crystal  space group  case  method  remark  result
the reactant complex of the gas-phase ligand exchange SiH(OCH3)3 + BH3 → SiH2(OCH3)2 + BH2OCH3  -  singlet  ωB97X-D3(BJ)  -  ΔS(298 K, 1 bar) relative to separated reactants -160.0 J/(mol K); Hirshfeld group charge Q of the atoms originating from the first reactant 0.34 e
CH3 adsorbed on Si-terminated IrSi(011) (axes b < a < c) precovered with 19.1 Ir per nm²  -  1.57 nm² cell  rev-vdW-DF2  an adsorbed state may be short-lived  net QTAIM charge on the adsorbate -0.07 e; work function shift upon adsorption -0.21 eV; upper end of the adsorbate's harmonic vibrational spectrum 3031 cm-1
polar orthorhombic (Pca21) ZrO<sub>2</sub> with Sn on 6.25% of the cation sites  -  (111) film at 0% biaxial strain, one quasi-random Zr30Sn2O64 cell, uniform polarization reversal with oxygen crossing the cation planes, through Pbcm  DFT (PBEsol)  not checked against measurements  polarisation switching barrier 138.3 meV per formula unit; energy of the polarization-reversed state with respect to the starting state, for a fixed dopant arrangement 0.2 meV per formula unit; half the switched polarization along c 68.3 μC cm⁻²
reaction Ni(CH2CHCH2)(Cp)* → Ni(Cp)* + CH2CHCH2* on Ni/Si-terminated NiSi(111) precovered with 2.6 N(CH3)2 per nm²  -  1.16 nm² cell  optB88-vdW//rev-vdW-DF2  the same calculation in rev-vdW-DF2 missed its lab check on clean surfaces' barriers; the layer rearranges into a higher form than its reference, and a lower one may exist; the barrier may be too high, as the path starts above the reactants' lowest state  activation energy from the adsorbed reactant 0.86 eV
polar orthorhombic (Pca21) HfO<sub>2</sub> with Y on 12.5% of the cation sites and Mo on 6.25% of the cation sites  -  stress-free, one quasi-random Hf26Y4Mo2O64 cell, uniform polarization reversal with the polar and spacer layers swapping roles  DFT (PBEsol)  not checked against measurements; another path to the same state is lower  polarisation switching barrier 69.5 meV per formula unit
Ru(EtCp)(dmpd) adsorbed on Ru(10-15) precovered with 5.9 CO per nm²  -  1.69 nm² cell, dmpd: 2,4-dimethylpentadienyl  rev-vdW-DF2  -  net QTAIM charge on the adsorbate -0.33 e; work function shift upon adsorption -1.38 eV; upper end of the adsorbate's harmonic vibrational spectrum 3144 cm-1
C  Fd-3m  I on C's site, in the growth that favours it most, with chemical potentials relative to the elements of -1.06 eV for I and 0.12 eV for C  r2SCAN with HSE06 band edges  an unsure finite-size correction; not checked against measurements  formation energy at the VBM for charge state +3 19.15 eV; formation energy at the VBM for charge state +2 19.93 eV
SiC  P63mc  recoiling C atom, 4H polytype, on one of the polytype's inequivalent sites, bonded to 4 Si, 192-atom cell at 0 K, kicked along [0.01 0.04 -0.05 1], 69° from pointing at a bonded neighbour, on a line that passes 0.1 Å from the Si atom 3.1 Å ahead, one trajectory after a recoil of 67.5 eV  HSE06 on r2SCAN geometries  not checked against measurements  stored energy E<sub>stored</sub> of the displacement damage after structural relaxation 5.77 eV